First-principles data

Crystal & Case & Functional & Remark & E$_{seg}$ relative to a substitutional site in bulk Mo (negative if bound) [eV] \\
\hline
Ni at the coincidence interface of Mo(110) with Si-terminated 3C-SiC(111) & substituting on the most compressed Mo site, one solute atom per 0.84 nm², matched at 6:5 surface cells, rotated by 19.5°, SiC strained by 2.3% and 0.2% & r2SCAN & not checked against measurements; an idealized interface, with no sites tried inside the SiC & -0.33 \\